At the r²SCAN level, orthorhombic PdCu5Zn6 (Cmmm) shows a position of the reflectivity dip of 480 nm and a reflectivity at the bottom of the spectral dip of 39 %.
At the r²SCAN level, Ta4Ga2CN (P-3m1) shows a position of the reflectivity dip of 470 nm and a reflectivity at the bottom of the spectral dip of 49 %.
According to r²SCAN, orthorhombic BaCuP2 (Cmcm) has a position of the reflectivity dip of 510 nm and a reflectivity at the bottom of the spectral dip of 33 %.
At the r²SCAN level, hexagonal ZrRh2 (P63/mmc) shows a position of the reflectivity dip of 400 nm and a reflectivity at the bottom of the spectral dip of 52 %.